DFT results

Within DD-PBE0 on HSE06 geometries, As on C's site next to Be on C's site in C (Fd-3m) (charge 0, spin 1/2, about C3v symmetry, nucleus: C with 4 C at 1.53 to 1.54 Å, 4.91 Å from the atom with the most spin, mean of 3 alike) is found to have a ¹³C Fermi contact term a of 13.7 MHz, a dipolar ¹³C hyperfine coupling constant T (A∥ = a$_{iso}$ + 2T) of 2.19 MHz and a Voronoi spin population of the atom of 0.016 electrons.
As on Si's site next to vanadium (V, which isn't a vacancy) on Si's site in 4H-SiC (P63mc) (4H polytype, charge +1, spin 1/2, on the hexagonal site of Si and the quasi-cubic site of Si, about Cs symmetry, nucleus: C with 2 Si at 1.90 Å, 1 As at 1.91 Å and 1 V at 2.02 Å, 2.02 Å from the atom with the most spin) was studied in r2SCAN on HSE06 geometries (remark: in a test radical the isotropic part was over 25% off the all-electron value), where its ¹³C Fermi contact term a equals -16.5 MHz and its dipolar ¹³C hyperfine coupling constant T (A∥ = a$_{iso}$ + 2T) equals 1.03 MHz.